Calculated properties

Calculations on dissolved Re in Ta2C (P-3m1) (rich limits set by the pure elements or spontaneous vacancies, ignoring other compounds) with PBEsol on r2SCAN geometries (remark: the same calculation in r2SCAN missed its lab check; this route is in doubt) yield an equilibrium activation energy for diffusion by the Ta vacancy mechanism, relative to its most stable site (Ta-rich limit) of 9.57 eV and an equilibrium activation energy Q for diffusion via Ta vacancies in the C-rich limit, measured from its lowest-energy site of 8.57 eV.